formula & symmetry & system & method & remark & result \\
\hline
gaseous TiEt⁻ & - & triplet, anion of: ethyltitanium & ωB97X-D3(BJ) & - & zero-point energy 1.679 eV; lowest harmonic frequency 132 1/cm; highest normal-mode frequency (harmonic) 3068 1/cm \\
amorphous SiO2 with 4.1 OH per nm² & - & reaction O-H* + acetone → O-(acetone·H)*, 1.45 nm² cell & r2SCAN+rVV10 & this method missed its lab check on barriers; one patch of a glass that a learned potential made; the slab has a lower form & barrier height measured from the adsorbed state 1.37 eV; ΔETS (vs. separated reactants) 0.20 eV \\
m-HfO₂ & - & titanium interstitial (Tiᵢ), charge +1, spin 1/2, about Ci symmetry, nucleus: Ti with 6 O at 2.02 to 2.52 Å and 2 Hf at 2.51 Å, part of the defect and with the most spin & DD-PBE0 on HSE06 geometries & transition-metal guests' couplings missed their lab check; much of the isotropic part may be the PAW potential's error; the orbital term is left out, and may be large & isotropic part of the ⁴⁷Ti hyperfine tensor 3.89 MHz \\
gaseous Y(SiH3)2 & - & name: bis(silyl)yttrium & ωB97M-V//ωB97X-D3(BJ) & not checked against measurements; a ground state's spin is unsure & adiabatic ionization energy 6.21 eV \\
hydroxylated α-Al₂O₃(0001) surface (15.3 bridging OH nm⁻²) & - & reaction O-H* + ZrCp(NMe2)3 → O-Zr(C5H5)(NMe2)2* + HNMe2 (first ligand exchange), slab model with a 1.37 nm² lateral cell & ωB97M-V//r2SCAN+rVV10 & r2SCAN+rVV10 missed its lab check on barriers & ΔE‡ (from the adsorbed state) 1.20 eV; relative energy of the transition state (zero = separated reactants) 0.06 eV; activation energy of the reverse reaction starting from the adsorbed products 0.52 eV \\
CoH(PF₃)₃* fragmentation step giving CoH(PF₃)₂* + PF₃* on a CoSi(100) slab with an Co/Si mixed termination & - & - & rev-vdW-DF2 & this method puts whole depositions too far uphill & energy of reaction with all species adsorbed separately -1.31 eV \\
CH₃C(CH₂)(CH₃)N_ads on tungsten (110) & - & - & rev-vdW-DF2 & this method missed its lab check & formation energy w.r.t. CH₄(g) + NH₃(g) + H₂(g) 0.95 eV \\
EtCp adsorbed on Ni/Si-terminated NiSi(111) & - & - & rev-vdW-DF2 & - & net charge of the adsorbed species by Bader analysis -1.70 e; work function shift on adsorption at 1 adsorbate per 1.16 nm² -0.77 eV; highest harmonic wavenumber of the adsorbate 3104 1/cm \\
atomic N on Ru(0001)-(1×1)-H (H in fcc hollows) & - & coverage 0.99 per nm², reacted: NH (with H from the surface, on Ru) & RPBE & not checked against measurements; other products may be lower & reactive adsorption energy from the gas (negative if exothermic) -5.21 eV \\
amorphous Ga-Zn oxide (Ga:Zn = 1:2) & - & Ga atom (bonded to 4 O; 3.35 Å from the defect) at interstitial H (charge -1; as a hydroxyl; nearest metals Ga at 2.4 Å, Zn at 2.5 Å, Zn at 2.5 Å, Zn at 2.6 Å and Zn at 3.0 Å) & DFT-r2SCAN & such values missed their lab check; a learned potential made the glass; it may ionize in a larger cell; metals trap two of the electrons, and in HSE06 such forms are almost never as stable as charge +1; the sign means little, as η is near 1 & ⁷¹Ga quadrupole coupling constant (C_Q) -11.6 MHz; electric-field-gradient (EFG) asymmetry η 0.98 \\
bare Rh(111) slab & - & S atom (in F3S; bonded to 3 F, and to Rh of the surface) of reacted SF6 (split into F3S (on Rh) and 3 × F (on Rh)), adsorbed at an areal density of 1.01/nm² & r2SCAN ΔSCF on r2SCAN+rVV10 geometries & not checked against measurements; other products may be lower & EB(S 2p3/2) + Φ(adsorbate-free surface) − EB(S 2p3/2 of S bonded to 6 F in gas-phase SF₆) -7.33 eV; S 2p3/2 binding-energy shift excluding final-state relaxation, with the pre-adsorption surface work function added (reference: S bonded to 6 F in gas-phase SF₆) -3.27 eV; final-state (FS) term of the S 2p3/2 CLS (ref. S bound to 6 F in SF₆ gas, adsorbate-free surface WF added) -4.06 eV \\
carbon-doped oxide (SiCOH) with two CH3 for every three Si (amorphous Si₂₇C₁₈O₄₅H₅₄ model) & - & one HF molecule, at the minimum-energy site of one simulation cell, centre 2.12 Å from the closest atom of the guest-free glass, closest contact H···O = 1.59 Å & r2SCAN+rVV10 & not checked against measurements; the glass is a bond-switching model & solution energy (relative to the free gas, negative if bound) -0.53 eV; zero-point energy (ZPE) contribution to the energy of solution 0.08 eV \\
near-interfacial interstitial H in a stack of nitrided SiO₂ on the polar faces of 4H-SiC & - & in a-SiO₂ at a distance of 3.5 Å from interface 1, where the 4H-SiC (0001) Si face meets nitrided SiO₂, attached to 1 O when q = +1 and 1 Si when q = -1 & DFT-HSE06 & one site in one model & net spin magnetic moment in charge state -1 0.00 Bohr magnetons; d(H–Si), shortest bond of the H atom, q = -1 1.51 Å; intrinsic atomic orbital charge, H atom, q = -1 -0.25 e \\
hexagonal Ti & P6₃/mmc & fluorine interstitial (Fᵢ), most favorable position, F 6-fold coordinated by Ti & DFT-r2SCAN & rough, from a coarse k-mesh & Ω_rel 6.5 Å^3 \\
lone Ru adatom on the Ag-alloyed Cu(100) surface, with Ag in 25% of top-layer sites & - & - & transition-state theory on RPBE with r2SCAN+rVV10's prefactor & not checked against measurements; the adatom is metastable, as it's lower once it enters or rearranges the surface; the added element's arrangement is assumed; the prefactor is assumed, and may be tenfold off & per-path rate constant for adatom exchange with a surface atom at 25 °C 5.8e+08 s⁻¹; per-path rate constant for adatom exchange with a surface atom at 100 °C 3.5e+09 s⁻¹; per-path rate constant for adatom exchange with a surface atom at 250 °C 2.7e+10 s⁻¹; per-path rate constant for adatom exchange with a surface atom at 400 °C 8.4e+10 s⁻¹ \\
tetragonal Sc₂Au₂Sn & P4/mbm & r2SCAN-optimized geometry & HSE06 + Boltzmann transport with a constant mean free path & not checked against measurements & orbital magnetoresistance with the field perpendicular to the current (three-axis average, field × mean free path = 100 T nm) 1.4 %; orbital magnetoresistance with the field perpendicular to the current (three-axis average, field × mean free path = 1000 T nm) 43 %; longitudinal orbital magnetoresistance Δρ/ρ at Bℓ = 100 T nm, averaged over three axes 0.67 %; longitudinal orbital magnetoresistance Δρ/ρ at Bℓ = 1000 T nm, averaged over three axes 12 % \\
shorted metal-ferroelectric-metal structure of Pca2_1 Hf₀.₅Zr₀.₅O₂(001) with W(110) as top and bottom electrodes & - & 8 cation planes thick, ordered alloy, bcc W strained to fit the film, abrupt single-domain model, polarization counted from cubic fluorite, polarized from bottom to top, with one O moved from the film's outermost layer into the electrode at the top interface, one per 79 Å², neutral cell, planes counted from the interface that the polarization points away from & r2SCAN+rVV10 & not checked against measurements & ΔE_band relative to EF at cation plane no. 7 (defective − defect-free) -0.15 eV; ΔE_band relative to EF at cation plane no. 8 (defective − defect-free) -0.04 eV \\
decomposition step of surface-bound cyclic CH₂CH₂CH₂CHCH to cyclic CH₂CH₂CHCHCH plus adsorbed H on Co/Si-terminated CoSi₂(110) & - & - & RPBE//rev-vdW-DF2 & - & forward activation barrier from the adsorbed reactant 1.04 eV; transition-state energy relative to the gas-phase reactant 0.60 eV \\
non-crystalline In–Ga–Zn oxide with [In]:[Ga]:[Zn] = 1:3:2 & - & In atom (neighbours O at 2.10, 2.14, 2.15, 2.18 and 2.19 Å; nearest metal Ga at 3.01 Å; 2.41 Å from the defect) at an O vacancy (charge +1; the missing O was bonded to 3 In and 1 Ga; nearest metals Ga at 1.8 Å, In at 2.4 Å, In at 2.5 Å, In at 2.6 Å and Zn at 3.0 Å) & HSE06 on r2SCAN geometries & not checked against measurements; a learned potential made the glass; this method's Ga and In couplings were 30 to 70% too small in two measured radicals; the isotropic part lacks core polarization; this form is never the stable one in HSE06 & a_iso(¹¹⁵In) 266 MHz; principal ¹¹⁵In hyperfine coupling constant of least magnitude 256 MHz; ¹¹⁵In hyperfine coupling tensor principal component (intermediate in magnitude) 256 MHz; largest-magnitude principal value of the ¹¹⁵In hyperfine tensor 286 MHz \\
monoclinic ordered Ga₀.₁₂₅Al₀.₈₇₅N & Cm & aluminum-site molybdenum (MoAl), ordered alloy, Wyckoff position 4b, coordinated by 4 N at an average distance of 1.89 Å & r2SCAN with HSE06 band edges & - & ZPL position for electron capture by a center of charge +2 3.46 eV; Franck-Condon shift dFC for capture of an electron by a center of charge +2 0.63 eV; mean phonon energy ħω for electron capture at q = +2 92 meV; Huang–Rhys factor (lower bound) for electron capture in the +2 charge state 6.8; classical NMP barrier (e⁻ capture, initial charge state +2) 3.20 eV; spectral width of the emission at T = 300 K (e⁻ capture, initial q = +2) 0.58 eV \\
β-Si3N4(0001) with 6.0 NH2 and 6.0 NH per nm² & - & etch step (*N)SnF3 + HF(g) + H2O(g) → *NH + H2O(g) + SnF4(g) (HF breaking the last Sn-N back bond, with H2O as the proton's relay; once the site has reacted with 2 HF; Sn in place of the reacting Si atom; the site also has a dative bond to *NH; the site also has a dative bond to *NH2), 1.50 nm² cell & rev-vdW-DF2//r2SCAN+rVV10 & r2SCAN+rVV10 missed its lab check on barriers; a higher saddle may lie on the way; the saddle covers only part of the step & barrier height ΔE‡ above the adsorbed pre-reaction complex 1.29 eV; transition state energy ETS referenced to the free reactants 0.08 eV; reverse barrier height measured from the adsorbed product state 1.63 eV; max(E_later − E_earlier) over all pairs of states on the reaction pathway, desorption included 2.69 eV \\
gaseous Mo(CO)(NO) & - & name: carbonyl(nitrosyl)molybdenum & ωB97X-D3(BJ) & a ground state's spin is unsure & distance between the molybdenum and carbon atoms 1.910 Å; distance between the molybdenum and nitrogen atoms 1.739 Å; angle subtended at Mo by C and N 87 deg \\
amorphous indium-gallium oxide (1:1 In:Ga) & - & Ga atom (bonded to 4 O; to 5 O without the defect; 2.98 Å from the defect) at interstitial H (charge -1; as H on metal; nearest metals Ga at 1.7 Å, In at 2.0 Å, In at 2.7 Å, Ga at 3.0 Å and In at 3.6 Å) & HSE06 on r2SCAN geometries & such values missed their lab check; a learned potential made the glass; usually not the lowest form at this charge & ⁷¹Ga quadrupole coupling constant (C_Q) -14.6 MHz \\
wurtzite ZnO & - & lithium-magnesium pair (Liᵢ–Mg_Zn), charge +1, atom: Li with 3 O at 1.92 to 1.93 Å and 6 Zn at 2.39 to 2.48 Å, part of the defect & DFT-r2SCAN & - & Li Bader charge q (ground state) 0.84 e \\